Computed values

Crystal & Space group & Case & Functional & Remark & Result \\
\hline
orthorhombic Zn4MgS4O & Imm2 & - & PBEsol & - & hole mass (harmonic mean over directions) 0.562 m_e; shear modulus (Hill average) 32.77 GPa; Young's modulus (Hill average) 86.81 GPa; highest zone-centre vibration of the computed cell 454.8 cm⁻¹; energy of mixing from MgZn4O5 and MgZn4S5 in the Imm2 structure -7.551 meV/atom; Poisson's ratio (Hill average) 0.325 \\
rhombohedral In2Rb2Br3F3 & R3m & - & LDA & - & hole mass (harmonic mean over directions) 1.481 m_e \\
Pb6S3SeTe2 & P2/m & - & PBE & doubtful: the gap is so narrow that the bands may be inverted & hole mass (harmonic mean over directions) 0.126 m_e \\
β-InSe & P63/mmc & sheet, 1 layer & PBEsol+D3 & - & hole mass (harmonic mean over directions) 4.499 m_e \\
rhombohedral AlGaIn2O6 & R-3 & - & PBEsol & - & hole mass (harmonic mean over directions) 1.426 m_e; shear modulus (Hill average) 86.75 GPa; Young's modulus (Hill average) 220.1 GPa; elastic constant C11 349.7 GPa; elastic constant C12 156.0 GPa \\
tetragonal SrBa3F4Cl4 & I4mm & - & PBE & - & hole mass (harmonic mean over directions) 1.798 m_e; shear modulus (Hill average) 18.18 GPa; Young's modulus (Hill average) 47.65 GPa; highest zone-centre vibration of the computed cell 287.4 cm⁻¹; energy of mixing from SrFCl and BaFCl in the P4/nmm structure 7.345 meV/atom; Poisson's ratio (Hill average) 0.311 \\
monoclinic HgMg5STeSe4 & Cm & - & PBE & - & hole mass (harmonic mean over directions) 0.434 m_e \\
Zn4TeS2Se & Pm & - & LDA & - & hole mass (harmonic mean over directions) 0.252 m_e; energy of mixing from Zn4S3Se and Zn4Te3Se in the Amm2 structure 40.90 meV/atom \\